Computed values

Calculations on the NiSi₂(111) surface reaction SiI₃N(C(CH₃)(NCH(CH₃)₂))(CH(CH₃)₂) → iPr-amd + SiI₃ (Si termination, all species adsorbed) (iPr-amd: N,N'-diisopropylacetamidinate) with harmonic transition-state theory on rev-vdW-DF2 (remark: this method missed its lab check on barriers; a lower, chelated state may have been missed) yield a decadic logarithm of the forward rate coefficient in s⁻¹ at 200 °C of -4.4, a decadic logarithm of the forward rate coefficient in s⁻¹ at 300 °C of -1.5 and a decadic logarithm of the forward rate coefficient in s⁻¹ at 400 °C of 0.6.

Calculations on a C atom (in C8H10O2Ru; bonded to O and Ru, and to 3 Ta of the surface; one of 2 alike) of the adsorbed product of the step Ru(dmbd)(CO)3 → Ru(dmbd)(CO)2* + CO* (dmbd = 2,3-dimethylbutadiene) on adsorbate-free Ta(110) (areal coverage of 0.81 per square nanometer) with PBEsol ΔSCF on r2SCAN+rVV10 geometries (remark: not checked against measurements; the product may have lower forms) yield a C 1s CLS with the bare-surface work function added, vs. gaseous Ru(dmbd)(CO)₃ (C site bonded to O and Ru) of -3.45 eV.

With optB88-vdW//rev-vdW-DF2, we obtain for SiBrN(CH3)2 adsorbed on Si-terminated TiSi(210) (axes b < c < a) (remark: the same calculation in rev-vdW-DF2 missed its lab check) a formation energy with gas-phase CH₄, NH₃, SiH₄, HBr and H₂ molecules as reference of -0.84 eV.

With PBE0-D3(BJ), we obtain for gaseous SiMe3(OAc) a d_Si-C (central atom-ligand bond) of 1.859 Å, a shortest Si–O bond distance between the central atom and a ligand of 1.707 Å, a longest Si-O bond length, centre to ligand of 2.931 Å, an intrinsic atomic orbital partial charge on the central silicon of 1.38 e and a Q_Bader of the central Si of 2.95 e.

Calculations on an O atom (bonded to 1 In and 2 Ga; 3.76 Å from the defect) at interstitial H (charge +1; as a hydroxyl; nearest metals Ga at 2.3 Å, In at 2.5 Å, In at 2.5 Å, Ga at 2.7 Å and Ga at 2.9 Å) in a-InGaO (In:Ga = 1:2) with HSE06 on r2SCAN geometries (remark: such values missed their lab check; a learned potential made the glass) yield a ¹⁷O C_Q of 6.77 MHz.

With ωB97M-V//r2SCAN+rVV10, we obtain for the reaction Ru(C6H6)(chd·H)* + H2 → RuH(C6H6)* + chd·H2 on amorphous SiO2 with 4.1 OH per nm², carrying the product of O-H* + Ru(C6H6)(chd) → O-Ru(C6H6)(chd·H)* (1.45 nm² cell) (remark: not checked against measurements; a lower path may exist; one patch of a glass that a learned potential made; the precursor's own reaction is doubtful; the reference surface relaxed to a lower form; the slab has a lower form) a surface reaction barrier starting from the adsorbed state of 1.26 eV and an E_TS relative to the separated reactants of 1.15 eV.

With LAK on r2SCAN geometries, we obtain for an O atom (bonded to 2 In and 1 Ga; 3.96 Å from the defect) at interstitial H (charge +1; as a hydroxyl; nearest metals Ga at 2.4 Å, Ga at 2.6 Å, In at 2.7 Å, In at 2.8 Å and In at 2.8 Å) in amorphous form of InGaZnO₄ (remark: such values missed their lab check; a learned potential made the glass) a ¹⁷O C_Q of 5.36 MHz.

With optB86b-vdW, we obtain for a 4-layer stack of InSe in AbbA BccB AbbA BccB stacking (stacking order: bottom → top, anions: uppercase) (remark: not checked against measurements) a lattice parameter fixed to that of the isolated monolayer of 4.022 Å, an interlayer binding energy per interface of 18.83 meV/Å², an electrostatic potential offset between vacuum plateaus (top minus bottom) of -8.3 mV and a perpendicular 2D polarization P_⊥ (positive from bottom to top) of -0.073 pC/m.

Calculations on interstitial O next to interstitial O in bixbyite In2O3 (Ia-3) (charge +1, spin 1/2, about C1 symmetry, nucleus: In with 5 O at 2.06 to 2.20 Å, 3.02 Å from the atom with the most spin) with DD-PBE0 on HSE06 geometries (remark: the isotropic part lacks core polarization) yield a ¹¹⁵In isotropic hyperfine constant of -31.2 MHz and an axial component of the ¹¹⁵In hyperfine tensor, (A∥ − a_iso)/2 of 2.66 MHz.

With r2SCAN+rVV10//rev-vdW-DF2, we obtain for the conversion of adsorbed CH₃C(CH₂)CHC(CH₃)CH₂O and adsorbed oxygen into adsorbed CH₃C(CH)CHC(CH₃)CH₂O and adsorbed OH on Ru(0001) (remark: not checked against measurements) an energy change of the surface reaction, each species adsorbed on its own of 0.23 eV.

With ωB97M-V//r2SCAN+rVV10, we obtain for the reaction O-H* + O-MoO2Cl* → (O)2MoO2* + HCl (later ligand exchange; following O-H* + MoO2Cl2 → O-MoO2Cl* + HCl; the grafted Mo is bonded to two O of the surface) on hydroxylated monoclinic HfO2(-111), with 2.3 terminal OH and 2.3 bridging OH per nm² (1.31 nm² cell) (remark: r2SCAN+rVV10 missed its lab check on barriers; a higher saddle may lie on the way; a lower path may exist; the saddle may be that of another motion) an activation energy E_a of 3.22 eV and a backward barrier from an intermediate of 0.49 eV.

With rev-vdW-DF2, we obtain for a 4-atom Al cluster on hydroxylated α-Al2O3(0001), with 15.3 bridging OH per nm² (lowest form found, unreacted with the surface) (remark: the same calculation in r2SCAN+rVV10 missed its lab check; may include a change of the surface itself; rests on an intact structure that is metastable against reacting with the surface; a cluster changed between flat and heaped in this method; the flat form isn't level) a detachment energy of one atom to an isolated adatom of 1.14 eV.

Calculations on the gas-phase abstraction Ni(EtCp)2 + H → Ni(cyclo[C(CH2CH2)CHCHCHCH])(EtCp) + H2 with transition-state theory with Eckart tunneling on ωB97M-V//ωB97X-D3(BJ) (remark: not checked against measurements; spin-contaminated; part of the path wasn't followed, so the barrier may be higher) yield a decadic logarithm of the reaction rate constant in cm³ per molecule per second at 100 °C in the high-pressure limit of -16.8, a decadic logarithm of the reaction rate constant in cm³ per molecule per second at 200 °C in the high-pressure limit of -15.6, a decadic logarithm of the reaction rate constant in cm³ per molecule per second at 300 °C in the high-pressure limit of -14.8 and a decadic logarithm of the reaction rate constant in cm³ per molecule per second at 400 °C in the high-pressure limit of -14.2.

Calculations on cation-deficient wurtzite ZnO with 4.17% of cation sites vacant to compensate Y on 8.33% of cation sites (fully relaxed, single Zn₄₂Y₄O₄₈ SQS) with DFT-PBEsol (remark: not checked against measurements) yield a unit-cell parameter a of 3.240 Å and a lattice parameter c of 5.244 Å.

Calculations on O vacancy in the vicinity of the a-In₃GaZn₂O₈/a-HfO₂ interface (0.0 Å into the amorphous HfO2 from interface 2, total charge 0, reaction: the O vacancy + H2 → 2 H on its cations) with r2SCAN+rVV10 + transition-state theory with a kT/h prefactor (remark: one path at one site in one model; may include a change elsewhere in the stack; an end point may not be fully relaxed; not checked against measurements) yield a log10(k_reverse [s⁻¹]) at 125 °C, incl. ZPE of 5.2 and a log10(k_reverse [s⁻¹]) at 400 °C, incl. ZPE of 8.6.

With B3LYP-D4/C-PCM, we obtain for Si–Ge bond cleavage in SiH(SiH₃)₂-GeH₃ (a cluster model of SiGe) by OH⁻ in aqueous solution (associative pathway, 3 additional explicit waters, etchant concentration 1 mol/L) (remark: this method missed its lab check; ωB97M-V's barriers for Ge and SiGe are far above those from measured etch rates) a Gibbs free energy increase at 25 °C between the two points that define the ωB97M-V barrier of 79.9 kJ mol⁻¹.

With optB88-vdW//rev-vdW-DF2, we obtain for the reaction CH₂OH* → CH₂* + OH* on Al-terminated γ-TiAl(110) (remark: not checked against measurements) an energy change of the surface reaction, each species adsorbed on its own of -1.83 eV.

Calculations on the reaction Ir(C2H5)F5* + H* → IrF5* + C2H6* on Ir(111) with optB88-vdW//rev-vdW-DF2 (remark: the same calculation in rev-vdW-DF2 missed its lab check; the saddle is only one stage's, and another may be higher; DFT didn't follow the whole path; further bonds break past the saddle) yield an activation energy E_a (reference: reactants adsorbed separately) of 1.07 eV.

With hybrid DFT (HSE06), we obtain for Cu₄RbSe₃ (P4/mmm) (at the r2SCAN equilibrium geometry) a ballistic conductance per unit area across the (001) plane of 0.0784 ×10¹⁵ S/m², a ballistic conductance per unit area across the (100) plane of 0.271 ×10¹⁵ S/m², a ballistic conductance per unit area across the (110) plane of 0.258 ×10¹⁵ S/m², a ballistic conductance per unit area across the (101) plane of 0.259 ×10¹⁵ S/m² and a ballistic conductance per unit area across the (111) plane of 0.252 ×10¹⁵ S/m².

With RPBE, we obtain for C (Fd-3m) (under a constant hydrostatic pressure of 4 GPa, in tension along [100], other stresses relaxed, stress and strain counted from the hydrostatic state) (remark: not checked against measurements; in r2SCAN an instability sets in before the peak) an ideal tensile strength σ_ideal at the first Cauchy stress maximum of 204.5 GPa and a critical engineering strain ε_c at peak tensile stress of 37.5 %.

With scalar-relativistic ωB97M-V, we obtain for an isolated pair of neutral Fe and Rh atoms (lowest electronic state found, relative to the separate atoms) (remark: not checked against measurements) an interaction energy at a separation of 0.6 Å of 1006.0 eV, an interaction energy at a separation of 0.7 Å of 543.0 eV, an interaction energy at a separation of 0.8 Å of 306.9 eV, an interaction energy at a separation of 0.9 Å of 180.2 eV, an interaction energy at a separation of 1 Å of 107.4 eV and an interaction energy at a separation of 1.1 Å of 63.95 eV.

With r2SCAN+rVV10, we obtain for the etch step *Zr + *OH + HF(g) → *Zr-F + H2O(g) (HF turning OH into H2O) on hydroxylated m-ZrO₂(001) (7.5 bridging OH nm⁻²) (A = 1.07 nm² per surface cell) (remark: not checked against measurements; other bonds change too) a ΔE (separated reactants → separated products, best site) of -0.50 eV.

Calculations on W(CO)₆/Si(100)-(2×1) with OH and H on opposite ends of each dimer and every OH on the same side of the row (adsorbed without dissociation, 0.85/nm²) with RPBE-D3//r2SCAN+rVV10 (remark: not checked against measurements) yield an adsorption energy, defined as E(adsorbate/surface) − E(surface) − E(free adsorbate) of -0.44 eV.

Calculations on the homogeneous gas reaction in which WF₆ and BH₃ swap ligands to yield WHF₅ and BH₂F with r2SCAN-D4//ωB97X-D3(BJ) (ωB97X-V for some structures) (remark: not checked against measurements) yield an enthalpy of the singlet transition state for step 2 of 2 relative to the separated reactants at 298 K of 22.7 kJ mol⁻¹.